With r²SCAN+rVV10, we obtain for HfSi<sub>2</sub> in P6<sub>2</sub>22 an electronic density of states near the Fermi level (within about 0.2 eV) of 0.314 states/eV per atom. Calculations on CuAl in Cmme (on the lattice of AgAl) with hybrid DFT (HSE06) (remark: doubtful) yield an electronic density of states near the Fermi level (within about 0.2 eV) of 0.275 states/eV per atom. Calculations on MgZr<sub>3</sub>Ti<sub>2</sub> in P4/mmm with hybrid DFT (HSE06) yield an electronic density of states near the Fermi level (within about 0.2 eV) of 0.722 states/eV per atom, a modulus of rigidity (Hill average) of 48.94 GPa, an E<sub>Hill</sub> of 123.0 GPa, an elastic tensor component C<sub>11</sub> of 165.2 GPa, an elastic tensor component C<sub>12</sub> of 36.99 GPa and an elastic tensor component C<sub>13</sub> of 52.62 GPa. Calculations on BaMg<sub>2</sub>Cu<sub>2</sub> in I4/mmm (on the lattice of CaMg2Cu2) with DFT (r2SCAN) yield an electronic density of states near the Fermi level (within about 0.2 eV) of 0.499 states/eV per atom. With optB88-vdW, we obtain for BaCu<sub>2</sub> in P6/mmm an electronic density of states near the Fermi level (within about 0.2 eV) of 0.421 states/eV per atom and a ⟨v<sub>F</sub>⟩ of 5.301 10⁵ m/s. With PBEsol+SOC, we obtain for PtCuAl<sub>6</sub> in P4/mmm an electronic density of states near the Fermi level (within about 0.2 eV) of 0.393 states/eV per atom. With DFT (PBEsol), we obtain for Ti<sub>2</sub>PdAl<sub>3</sub> in R-3m an electronic density of states near the Fermi level (within about 0.2 eV) of 1.022 states/eV per atom, a spin polarization ratio near the Fermi energy of -2.40 %, a modulus of rigidity (Hill average) of 85.94 GPa, an E<sub>Hill</sub> of 209.3 GPa, an elastic tensor component C<sub>11</sub> of 220.9 GPa and an elastic tensor component C<sub>12</sub> of 43.03 GPa. Calculations on In3NAs2 in P3m1 (+1% biaxial strain in the (10-10) plane) with hybrid DFT (HSE06) yield an electronic density of states near the Fermi level (within about 0.2 eV) of 0.086 states/eV per atom, a strain energy per atom of 1.752 meV per atom and a mean in-plane stress (negative in compression) of 1.155 GPa. Calculations on Ni<sub>4</sub>Zn<sub>3</sub>Al in I4/mmm (on the lattice of Pt4Zn3Al) with DFT (LDA) yield an electronic density of states near the Fermi level (within about 0.2 eV) of 0.461 states/eV per atom. Calculations on Ti<sub>2</sub>TaBi in P4/mmm with DFT (LDA) yield an electronic density of states near the Fermi level (within about 0.2 eV) of 0.724 states/eV per atom and a ⟨v<sub>F</sub>⟩ of 3.417 10⁵ m/s. Calculations on Hf<sub>3</sub>Cu in P4/mmm with optPBE-vdW yield an electronic density of states near the Fermi level (within about 0.2 eV) of 0.856 states/eV per atom and a ⟨v<sub>F</sub>⟩ of 2.691 10⁵ m/s. Calculations on Cu3ZnGa2 in P4/mmm with r²SCAN+SOC yield an electronic density of states near the Fermi level (within about 0.2 eV) of 0.212 states/eV per atom. With hybrid DFT (HSE06), we obtain for VNiSi in Imma (on the lattice of NbNiSi) an electronic density of states near the Fermi level (within about 0.2 eV) of 0.537 states/eV per atom. With DFT (LDA), we obtain for Sr2MnO2Cl2 in I4/mmm an electronic density of states near the Fermi level (within about 0.2 eV) of 0.339 states/eV per atom, a spin polarization ratio near the Fermi energy of -73.54 % and a largest on-site spin moment of 3.830 Bohr magnetons. With WC, we obtain for Zr<sub>3</sub>IrNi<sub>2</sub>Zn<sub>3</sub> in P-62m an electronic density of states near the Fermi level (within about 0.2 eV) of 0.729 states/eV per atom. With AM05, we obtain for YAlC in Cmcm an electronic density of states near the Fermi level (within about 0.2 eV) of 0.137 states/eV per atom. With rMS-RPBEl, we obtain for Ni<sub>2</sub>As in P4/nmm an electronic density of states near the Fermi level (within about 0.2 eV) of 0.858 states/eV per atom. With LDA (VWN), we obtain for ScZrRhCu in F-43m (+2.25% biaxial strain in the (001) plane) an electronic density of states near the Fermi level (within about 0.2 eV) of 0.785 states/eV per atom and a ⟨v<sub>F</sub>⟩ of 3.733 10⁵ m/s. Calculations on Sc<sub>4</sub>As<sub>3</sub>Se in Cmmm with DFT (PBEsol) yield an electronic density of states near the Fermi level (within about 0.2 eV) of 0.240 states/eV per atom, a modulus of rigidity (Hill average) of 60.53 GPa, an E<sub>Hill</sub> of 149.1 GPa, a Poisson's ratio (Voigt–Reuss–Hill average) of 0.232, a speed of sound (longitudinal, polycrystalline) of 5.840 km/s and a polycrystalline transverse sound velocity of 3.452 km/s. With LDA (VWN), we obtain for HfTe<sub>2</sub> in P6<sub>3</sub>mc an electronic density of states near the Fermi level (within about 0.2 eV) of 0.292 states/eV per atom. With WC, we obtain for Ti<sub>2</sub>Zr<sub>2</sub>N<sub>3</sub> in C2/m (on the lattice of Ti2V2N3) an electronic density of states near the Fermi level (within about 0.2 eV) of 0.355 states/eV per atom. With DFT (PBEsol), we obtain for Zr2RhP in Amm2 an electronic density of states near the Fermi level (within about 0.2 eV) of 0.764 states/eV per atom, a ⟨v<sub>F</sub>⟩ of 3.292 10⁵ m/s, a modulus of rigidity (Hill average) of 62.08 GPa, an E<sub>Hill</sub> of 165.8 GPa, a polarization-averaged intraband plasma energy of 3.854 eV and a directionally averaged resistivity–mean free path product of 12.38 10⁻¹⁶ Ω m². With r²SCAN+D3(BJ), we obtain for Ba2SrRuO6 in I4/m (-0.5% biaxial strain in the (001) plane) (remark: not the ground state) an electronic density of states near the Fermi level (within about 0.2 eV) of 0.448 states/eV per atom, a spin polarization ratio near the Fermi energy of 100 % and a largest on-site spin moment of 1.197 Bohr magnetons. With DFT (r2SCAN), we obtain for CoIrAg in I4mm an electronic density of states near the Fermi level (within about 0.2 eV) of 0.731 states/eV per atom, a ⟨v<sub>F</sub>⟩ of 4.606 10⁵ m/s, a spin polarization ratio near the Fermi energy of -30.71 % and a largest on-site spin moment of 2.098 Bohr magnetons. With DFT (LDA), we obtain for ScIrGa<sub>2</sub> in Cmcm (at 4.5 GPa) an electronic density of states near the Fermi level (within about 0.2 eV) of 0.599 states/eV per atom. With DFT (PBEsol), we obtain for Zr<sub>2</sub>W in C2/m (on the lattice of Ti2W) an electronic density of states near the Fermi level (within about 0.2 eV) of 1.114 states/eV per atom. With DFT (r2SCAN), we obtain for YScSn<sub>2</sub> in Amm2 an electronic density of states near the Fermi level (within about 0.2 eV) of 0.538 states/eV per atom and a ⟨v<sub>F</sub>⟩ of 4.603 10⁵ m/s. Calculations on TiW<sub>2</sub>Sb in P4<sub>2</sub>/mmc with optB88-vdW yield an electronic density of states near the Fermi level (within about 0.2 eV) of 0.531 states/eV per atom. With DFT (LDA), we obtain for ordered TiTa<sub>0.5</sub>Nb<sub>1.5</sub> in P3m1 (on the lattice of Ti2TaW3) an electronic density of states near the Fermi level (within about 0.2 eV) of 1.387 states/eV per atom. Calculations on RbZn<sub>4</sub>P<sub>2</sub>Bi in R-3m with r²SCAN+SOC yield an electronic density of states near the Fermi level (within about 0.2 eV) of 0.142 states/eV per atom. With HLE17, we obtain for InBi in P4/nmm (+1.5% shear strain between [100] and [001]) an electronic density of states near the Fermi level (within about 0.2 eV) of 0.265 states/eV per atom and a ⟨v<sub>F</sub>⟩ of 6.564 10⁵ m/s. Calculations on Mg2V4CN in P-3m1 with HSE12s yield an electronic density of states near the Fermi level (within about 0.2 eV) of 0.421 states/eV per atom.